Calculated properties

LaNiSiN (#129), C incorporated on the N sublattice (C_N), substitution level 1/8 by PBEsol -> D(E) averaged from about 0.4 eV below to about 0.4 eV above EF 0.467 states/eV per atom
ZrNi2Si2 (P4/nmm), (100) surface, 5.7 Å film by OFR2 (remark: doubtful: it includes the strain energy of another functional's geometry) -> E_surf 2.08 J m-2
TlCoBiCl6 (#149), S incorporated on the Cl sublattice (S_Cl), substitution level 1/18 by HISS (remark: doubtful) -> calculated largest spacing between adjacent energy levels near the Fermi level 2.381 eV
PdAuSn (I4mm), (110) surface, 15.0 Å film by HSE12s -> vacuum work function 4.70 eV
Sb2Se3, freestanding sheet by HSE06 -> electron affinity χ 3.67 eV
TiMo2RuN4 (#164), F incorporated on the N sublattice (F_N) (next to 3 Mo and 3 Ru), substitution level 1/16 by PBEsol -> D(E) averaged from about 0.4 eV below to about 0.4 eV above EF 0.548 states/eV per atom
Al2O3(10-10) slab (#194), d_slab = 7.8 Å by sX-LDA -> electron affinity χ 3.44 eV; vs expt.: Al2O3 (phase not stated): electron affinity = 1.92 eV
Lu4SiCCl4 (P2/m) by HSE06+D3(BJ) (remark: doubtful: it includes the strain energy of another functional's geometry) -> mixing energy relative to Lu2CCl2 and Lu2SiCl2 in the R-3m structure 57.57 meV atom⁻¹
Ca2Pt3Sn (#166), Au incorporated on the Pt sublattice (Au_Pt), substitution level 1/12 by r²SCAN-L -> D(E) averaged from about 0.4 eV below to about 0.4 eV above EF 0.439 states/eV per atom
BaSnZnSb2 (#9), neutral Sn antisite on the Zn site (Sn_Zn), 30-atom host supercell, chemical potentials taken from the elemental phases by optB88-vdW (remark: doubtful: it includes the strain energy of another functional's geometry) -> defect formation enthalpy ΔHf 0.83 eV
Rb2ZrCl4Br2(101) slab (#87), d_slab = 6.0 Å by PBEsol -> E_surf 0.06 J m-2
WCu4Al3, film with its surfaces parallel to the (110) planes, ~8 Å thick, outermost Al replaced by Ta by HSE06 -> vacuum work function 4.16 eV
W2MoN3 (#1), neutral Mo monovacancy (V_Mo), 36-atom host supercell, chemical potentials taken from the elemental phases by r2SCAN -> defect formation enthalpy ΔHf -2.29 eV
USbSe(100) slab (#129), d_slab = 10.2 Å by LDA -> calculated E_gap 0.00 eV
Ba2AuN (R3m), (11-20) surface, 4.0 Å film by r²SCAN+D4 -> calculated E_gap 1.27 eV
Y6AsSe5 (C2/m), (010) surface, 18.1 Å film by r2SCAN -> E_surf 0.91 J m-2
Li2TlAsSe3S (#8) by PBEsol -> bulk modulus B 27 GPa
Nb8Ir(100) slab (#139), d_slab = 9.7 Å by r²SCAN+SOC -> E_surf 2.88 J m-2
UIr2Si2 (#139), Sr incorporated on the U sublattice (Sr_U), substitution level 1/6 by LDA -> D(E) averaged from about 0.4 eV below to about 0.4 eV above EF 1.370 states/eV per atom, degree of spin polarisation around EF 11.02 %, M_tot per cell 2.213 Bohr magnetons, maximum site-projected spin moment 1.613 Bohr magnetons
Ba2BiSb3O8 (#8) by r²SCAN+D3(BJ) -> electron effective mass m* 2.38 m_e
Cu2GeSTe2 (#8) by PET-OMAD-S (machine-learned potential) -> average volume per atom 23.4 A^3/atom
BaAu2SnS4 (I222), O substituting for S, 1 in 16 by HSE06 (remark: doubtful: it includes the strain energy of another functional's geometry) -> energy of substitution -0.58 eV
TaNO(001) slab (#12), d_slab = 6.4 Å by PBE0@PBE -> electron affinity χ 3.19 eV
Rb2InBr5 (P4/mmm) by HSE06 -> single-crystal elastic constant C11 19.67 GPa, single-crystal elastic constant C12 1.63 GPa, single-crystal elastic constant C13 3.87 GPa, single-crystal elastic constant C33 37.87 GPa, single-crystal elastic constant C44 -0.73 GPa